crystal & symmetry & system & functional & V/N [Å^3/atom] \\
\hline
Ti6CrSb2 & Amm2 & at 12 GPa & PBEsol & 16 \\